Calculations on BCl3 adsorbate on β-phase Si3N4(0001) with 6.0 Si-H and 6.0 NH nm⁻² (adsorbed without dissociation, 0.67/nm²) with RPBE-D3//r²SCAN+rVV10 (remark: not checked against measurements) yield an adsorption energy, defined as E(adsorbate/surface) − E(surface) − E(free adsorbate) of -0.48 eV. With ωB97M-V//r²SCAN+rVV10, we obtain for atomic N adsorbed on fluorinated α-Al2O3(1-102), with 8.2 terminal F and 8.2 bridging F per nm² (adsorbate density 0.82 nm^-2) (remark: not checked against measurements; the surface is metastable, as it has a lower form) an adsorption energy, defined as E(adsorbate/surface) − E(surface) − E(free adsorbate) of -0.07 eV and an adsorption energy relative to ½ N2 of 4.93 eV.